H-transfer step from adsorbed Ir(CH₂CHCH₂)₃ to the Ir(111) surface, Ir(CH₂CHCH₂)₃* → Ir(CH₂CHCH₂)₂(CH₂CHCH)* + H* / r2SCAN+rVV10//rev-vdW-DF2 (remark: this method puts whole depositions too far uphill) / reaction energy (each species adsorbed separately): -3.11 eV
the gas-phase ion-pair formation e⁻ + SnMe(OMe)3 → SnMe(OMe)2⁻ + OCH3⁺ (rearranged) + e⁻ / PBE0-D3(BJ)//ωB97X-D3(BJ) (remark: not checked against measurements) / thermochemical threshold energy at 0 K: 8.10 eV
cubic Ta in #229, (7 7 -2) free surface, unreconstructed (110) vicinal / DFT (PBEsol) (remark: not checked against measurements) / surface energy: 2.81 J/m2
gaseous MoCp(CO)(NO)⁺, doublet, cation of: carbonyl(cyclopentadienyl)(nitrosyl)molybdenum / B2GP-PLYP-D3(BJ)//ωB97X-D3(BJ) (remark: spin-contaminated) / electronic energy of the quartet relative to the doublet: 0.54 eV
H2 adsorbed on Al/Sc-terminated Al3Sc(111) precovered with 13.8 Al per nm², 1.16 nm² cell / rev-vdW-DF2 (remark: this method missed its lab check on clean surfaces) / adsorption energy (negative if bound): -0.05 eV
interstitial H in amorphous In-Ga oxide (In:Ga = 2:1) / HSE06 (relaxed in HSE06) (remark: a learned potential made the glass; the activation energy is too high, to judge by measurements) / standard deviation over samples of the long-range migration barrier from the deepest site (charge +1): 0.13 eV
cubic Au in #225, Si_Au at the ISF on the (111) plane / r2SCAN (VASP) / Bader charge of Si (on the site nearest the fault plane): 0.6 e / shortest Si-Au distance (on the site nearest the fault plane): 2.678 Å / displacement of Si off its site (on the site nearest the fault plane): 0.30 Å / Bader charge of Si (far from the fault): 0.6 e / shortest Si-Au distance (far from the fault): 2.880 Å / displacement of Si off its site (far from the fault): 0.00 Å
clean amorphous InGaZnO₄, Cl atom (bonded to Si; Cl-Si 2.09 Å; one of 2 alike) of intact adsorbed SiCl4, adsorbed at an areal density of 0.86/nm² / PBEsol ΔSCF on r2SCAN+rVV10 geometries (remark: its lab check passed, but had no case like this; one small patch, and a learned potential made the glass; at best metastable, as a reacted form is lower) / core-level Cl 2p3/2 binding energy (from the vacuum level of the adsorbate-free surface, calibrated to one measured line): 205.05 eV
Cl at the Σ5 (001) twist grain boundary in fcc Cu, one segregated atom for every 0.64 nm² of boundary / r2SCAN meta-GGA (remark: not checked against measurements) / free-surface segregation energy from a substitutional site in bulk Cu (negative if bound) (solute at its most stable site on either fracture surface): -3.99 eV
gas-phase dissociation NMe2Pr⁺ → CH2NMe2 + C2H5⁺, parent molecule: N,N-dimethylpropylamine / ωB97M-V//ωB97X-D3(BJ) (remark: not checked against measurements) / dissociation energy at 0 K: 3.79 eV
NiAl/AlN/NiAl stack in short circuit ((0001)-oriented wurtzite film, Ni-terminated (001) electrodes), 8-cation-layer film, NiAl (CsCl structure) strained to the film lattice, abrupt monodomain model, polarization pointing from the first layer to the last / r2SCAN+rVV10 (remark: not checked against measurements; the electrode is strained by up to 6.0%) / density of states at the Fermi level in cation plane 7: 0.0076 per eV per cation / density of states at the Fermi level in cation plane 8: 0.015 per eV per cation
Ge (Fd-3m) with P on 0.463% of the Ge sites (2.0×10²⁰ cm⁻³), periodic array of neutral dopants, at the undoped r2SCAN lattice, no spin-orbit coupling, conduction band edge taken at L / TASK on r2SCAN geometries (remark: not checked against measurements; the sampled k-points may miss some valleys) / Fermi level above the conduction band edge (undoped host with as many electrons in jellium): 0.200 eV
nitrogen-doped 4H-SiC (P6_3mc) with [N_C] = 3.8×10²⁰ cm⁻³ (0.781% of that sublattice), periodic array of neutral dopants, site beside 4 Si (hexagonal), at the undoped r2SCAN lattice, site symmetry 3m / r2SCAN meta-GGA (remark: not checked against measurements; another form is close in energy, and other methods may prefer it) / lattice strain along c if the cell were freed: -0.030 % / lattice strain perpendicular to c if the cell were freed: -0.026 % / linear lattice strain per dopant density: -0.72 Å³ / calculated change in the band gap from the dopants' lattice strain alone: 0.000 eV
gas-phase dissociative ionization e⁻ + GaMe2(hfac) → GaMe2 + hfac⁺ (rearranged) + 2 e⁻, hfac: hexafluoroacetylacetonato / ωB97M-V//ωB97X-D3(BJ) (remark: not checked against measurements) / thermochemical threshold energy at 0 K: 14.87 eV
PhSH adsorbed on bare α-MoO3(010), coverage 0.77 per nm², intact / r2SCAN+rVV10 (remark: the gap nearly closes, so it's sensitive to the cell and method) / shortest nonbonded distance from adsorbate S to surface O: 3.07 Å / largest change in S-C bond length on adsorption: -0.012 Å
bare Mo(110) slab, H2 adsorbed on a full inhibitor layer of methanethiol (bound by MeSH → CH3S* + ½ H2; 7.8 per nm²), simulation cell cross-section 1.54 nm² / r2SCAN+rVV10 / change in the cell's dipole moment on adsorption (positive if its positive end points outward): 0.00 e Å / change in work function on adsorption: -0.01 eV / zero-point correction to the adsorption energy: 0.02 eV / harmonic entropy of adsorption (250 °C, 1 bar): -49 J/(mol K)
dissociation of adsorbed CH₂CCHCCH₂ into CH₂CCHCCH* and H* on Al-terminated RuAl(100) / rev-vdW-DF2 (remark: this method missed its lab check) / activation barrier from the adsorbed reactant: 0.95 eV
rhombohedral Al₂O₃ in #167, corundum structure, under hydrostatic tension / r2SCAN meta-GGA (remark: past the first instability in r2SCAN) / shortest Al-O distance (among the unstrained crystal's neighbours, at the highest stress): 2.11 Å / longest Al-O distance (among the unstrained crystal's neighbours, at the highest stress): 2.14 Å
wurtzite ZnO(0001) surface hydroxylated with 5.6 OH/nm² at bridging sites, reaction O-H* + HfCl4 → O-HfCl3* + HCl, simulation cell cross-section 1.08 nm² / ωB97M-V//r2SCAN+rVV10 (remark: r2SCAN+rVV10 missed its lab check on barriers; includes a rearrangement of the surface; other bonds change too; the polar slab has an unscreened field) / activation barrier (from the adsorbed state): 0.93 eV
bare, unpassivated (10-10) AlN, surface Al atom (bonded to 3 N, and to Cl of the adsorbate; 0.1 Å above the adsorbate-free surface's top heavy atom) beside the adsorbed product of the step MoO2Cl2 → MoO2Cl* + Cl*, adsorbed at an areal density of 1.08/nm² / PBEsol ΔSCF on r2SCAN+rVV10 geometries (remark: its lab check passed, but had no case like this; its calibration, in a metal, may not carry over; the product may have lower forms) / core-level Al 2p3/2 binding energy (from the vacuum level of the adsorbate-free surface, calibrated to one measured line): 78.39 eV
pre-abstraction complex for RuF₅ + SiCl₃ → RuF₄ + SiCl₃F (gas phase), quintet / ωB97X-D3(BJ) / entropy at 298 K and 1 bar relative to the separated reactants: -164.0 J/(mol K) / Ru-Cl distance (additional bond between the two reactants): 2.48 Å / Ru-Cl Mayer bond order (additional bond between the two reactants): 0.55 / total Hirshfeld charge on the first reactant's atoms: -0.22 e / net spin population on the first reactant's atoms: 3.05
As in place of one Ti atom in the top plane of the Si/Ti-terminated C54-TiSi2(131) surface, lattice parameters a < b < c / BEEF-vdW on rescaled rev-vdW-DF2 geometries (remark: the same calculation in rev-vdW-DF2 missed its lab check on pure metals; metastable, as the impurity lies lower away from the site) / substitution energy (As taken from gaseous AsH3 minus 3/2 H2, Ti returned to solid Ti): 0.54 eV / segregation energy (from the like site 4.6 Å deep, negative if this site is favored): -2.86 eV
amorphous SiO2 with 4.1 OH per nm², reaction O-H* + HfCl4 → O-HfCl3* + HCl at a full inhibitor layer of dichlorodimethylsilane (bound by SiMe2Cl2 + H* → SiC2H6Cl* + HCl; 2.8 per nm²), 1.45 nm² cell, gas at 10 Pa / transition-state theory on rev-vdW-DF2//r2SCAN+rVV10 (remark: not checked against measurements; one patch of a glass that a learned potential made; the slab has a lower form; with estimated vibrations) / log10 of the net rate per site in s⁻¹, ignoring competing reactions (150 °C): -4.5 / log10 of the net rate per site in s⁻¹, ignoring competing reactions (250 °C): -3.8 / log10 of the net rate per site in s⁻¹, ignoring competing reactions (350 °C): -3.3
decomposition of the MoBr adsorbate to Mo and Br adatoms on silicon-terminated Mo₃Si(110) / rev-vdW-DF2 (remark: this method missed its lab check) / activation barrier from the adsorbed reactant: 0.85 eV